Simulation summary

r²SCAN+rVV10 run on Cl-covered Si(001)-2×1, band of the symmetric Si-Cl stretch of Cl bonded to Si (mixed with the Ge-Si stretch of Si bonded to three Cl and Ge; skeletal bend at Si bonded to three Cl and Ge; one mode per cell) at the reacting site after the step SiCl2(g) + Cl* → SiCl3* (at a surface Ge atom next to Si), 2.4 nm² cell (remark: the product may have lower forms) finished: harmonic wavenumber = 509 cm-1